DFT results

Calculations on an O atom (bonded to 1 In, 1 Ga and 1 Zn; 3.75 Å from the defect) at interstitial H (charge +1; as a hydroxyl; nearest metals Ga at 2.3 Å, Zn at 2.6 Å, Zn at 2.9 Å, Zn at 3.6 Å and Zn at 3.6 Å) in InGaZnO4 in a low-density amorphous state at 5.53 g/cm³ with r2SCAN (remark: not checked against measurements; a learned potential made the glass; includes a lasting rearrangement of the glass; without the cell's charged background, about 0.2 eV higher per unit of positive charge; with the core hole its sign may differ) yield an initial-state O 1s binding-energy shift (relative to its element's mean in the defect-free film) of -0.33 eV and an initial-state O 1s binding-energy shift (relative to the same atom without the defect) of -0.07 eV.